Q: What does GGA-PBEsol give for SrGe in P212121?
A: The ρ_calc is 4.82 g/cm3 and the E_compound − E_competing phases is 64 meV atom⁻¹.

Q: What does r²SCAN give for Pb3BiRu4O13 in Cm?
A: The ΔE_f is -1.24 eV per atom.

Task: estimate the r²SCAN result for the (112) surface of Tm3Pd3Ga8 in Immm.
Answer: work function φ 3.98 eV

Q: What does GGA-PBEsol give for Ir4BeB3 in I4/mcm?
A: The ΔE_f is -0.22 eV per atom.